Simulation summary

Formula & Symmetry & System & Method & Volume in PBEsol [Å³ per atom] & Formation energy in PBEsol [eV per atom] \\
\hline
BeGa$_{2}$GeN$_{4}$ & P$\bar{4}$2m & compare: mixture & DFT (PBEsol) & 10.28 & -0.632 \\
AsCo$_{2}$Ga & Pmm2 & compare: mixture & DFT (PBEsol) & 13.43 & -0.291 \\